Ge₄SSeTe₂ (space group #160) by MS2 -> volume 23.5 Å³/atom
HgCuSe₂ (space group #156) by TASK -> density of states within about 0.2 eV of the Fermi level 0.576 states/eV per atom
LuBi2O4Cl (space group P4/mmm), on the lattice of SmBi2O4Cl by PBEsol -> lowest optical phonon at the zone centre (negative if imaginary) 52.50 cm⁻¹
Ti₆TaSiC₄ (space group #187) by HSE06 -> energy of formation -0.85 eV/atom
In₂TiF₆ (space group #12), applied [001]–[010] shear of +4.5% by PBEsol (remark: without LO-TO splitting) -> top optical phonon 574 cm-1
Hf₂Mn₃Fe (space group #166), [0001] axis strained uniaxially by -1% by SevenNet-l3i5 (machine-learned potential) -> lowest optical phonon at the zone centre (negative if imaginary) 99.03 cm⁻¹
Ta₂Mn₃Si (space group #166) by PBEsol -> volume 12.9 Å³/atom
NbCoSi (space group #129) by TPSS -> density of states within about 0.2 eV of the Fermi level 0.472 states/eV per atom
L12 MnNi3 (space group Pm-3m), +1.6% biaxial strain in the (001) plane, other dimensions held by PBEsol -> lowest optical phonon at the zone centre (negative if imaginary) 206.8 cm⁻¹
BSeF (space group #38), lattice fixed to that of BSF by rVV10 -> calculated band gap 1.63 eV
SrCaBiI (space group R3m) by r2SCAN -> mean electron mass 0.40 m_e
CuNiIn₃ (space group #156) by PBEsol (remark: without LO-TO splitting) -> top optical phonon 213 cm-1
Sn₃HfO₈ (space group #71) by PBEsol -> calculated band gap 1.68 eV
W₅Ti₃ (space group #115) by PBEsol -> elastic constant C44 66.51 GPa, Poisson's ratio (Hill average) 0.338, longitudinal speed of sound in a polycrystal 5.001 km/s, transverse speed of sound in a polycrystal 2.472 km/s, elastic Debye temperature 328.9 K
ScLaInSn (space group #216) by PBEsol -> volume 25.8 Å³/atom
MnVCo₆Si₄ (space group #12) by r2SCAN -> lowest optical phonon at the zone centre (negative if imaginary) 153.2 cm⁻¹
ordered Ge₃.₅Si₁.₅C₂ (space group #160) by PBEsol -> energy of formation 0.50 eV/atom
Mg₃Hf₄Zr₂ (space group #2) by rev-vdW-DF2 (remark: doubtful: the cell isn't fully relaxed) -> density of states within about 0.2 eV of the Fermi level 0.578 states/eV per atom
Rh2CoAl3 (space group P4/mmm) by PBEsol+DMFT -> largest lasting moment of a d shell in the paramagnet 0.253 μB, largest instantaneous moment of a d shell 1.356 μB, mass enhancement of the quasiparticles 1.421
LiYS₂ (space group #141), (001) in-plane biaxial strain of +0.8% by Hartree-Fock -> calculated band gap 9.27 eV
ruthenium monophosphide (space group #63) by r2SCAN -> volume 15.1 Å³/atom
CsNaGe₂H₆ (space group #6) by r2SCAN+D3(BJ) -> mean electron mass 0.53 m_e
disilicon dinitride oxide (space group #36), [001] axis strained uniaxially by -1.5% by HSE06 -> calculated smallest direct gap 6.665 eV
CuAl2 (space group P21/m) by r2SCAN -> calculated band gap 0.00 eV; vs experimental value: CuAl2 (CuAl2 type, I4/mcm): band gap = 0 eV (a metal, no gap)